First-principles data

* oxygen-vacancy–fluorine complex near the interface of an amorphous HfO2 film on amorphous InGa3Zn2O8, within non-crystalline InGa3Zn2O8, 0.7 Å from interface no. 1: r2SCAN (remark: one site in one model; a nearby site is lower; a lower state of another sort isn't counted; a lower structure may be missing; not checked against measurements) energy to release F to an interstitial site 5.4 Å into amorphous InGa3Zn2O8, Fermi level at the VBM of amorphous InGa3Zn2O8 -0.32 eV, fluorine binding energy with respect to interstitial F 5.4 Å into amorphous InGa3Zn2O8 (positive = bound), Fermi level in the middle of the amorphous InGa3Zn2O8 band gap 1.12 eV, binding energy relative to interstitial F 5.4 Å into amorphous InGa3Zn2O8, bound positive, Fermi level at the amorphous InGa3Zn2O8 conduction band edge 1.12 eV